Simulation summary

Ga2AsSb in Cm, -1.5% uniaxial strain along [100] / PET-OMat-S (machine-learned potential) / lowest q = 0 optical phonon frequency ν_opt (minus sign if imaginary) 44.05 cm-1
BeZn2CdSe4 in P-42m / DFT-r2SCAN / lowest q = 0 optical phonon frequency ν_opt (minus sign if imaginary) 59.29 cm-1 / direction-averaged optical dielectric constant 6.237 / orientationally averaged refractive index in the long-wavelength limit 2.497
Zr2CdC in P63/mmc / SevenNet-0 (machine-learned potential) / lowest q = 0 optical phonon frequency ν_opt (minus sign if imaginary) 39.63 cm-1
Sc3Zn2Ga in P-3m1, +0.8% biaxial strain in the (0001) plane / DFT-r2SCAN / lowest q = 0 optical phonon frequency ν_opt (minus sign if imaginary) 101.7 cm-1